PBE0@PBE run on SnGeSeTe [#26], 2D form, thickness 1 layer finished: theoretical direct band gap = 1.931 eV